DFT results

Within r²SCAN+D3(BJ), BiCa2F2SbSe4 (space group Imma, orthorhombic) is found to have a mixing energy relative to CaBiSe2F and CaSbSe2F in the P4/nmm structure of 3.702 meV atom⁻¹.